First-principles data

At the LDA level, ordered Cd0.75Zn0.25Se in Cm, No. 8 shows a ρ of 5.768 g/cm^3, a mean nearest-neighbour distance of 2.513 Å, an a of 13.88 Å, a unit-cell parameter b of 4.168 Å, a unit-cell parameter c of 7.255 Å and a ∠(a, c) of the conventional cell of 99.82 degrees.